PtCuAl (F-43m) | LDA | volume per atom 15.8 Å³ per atom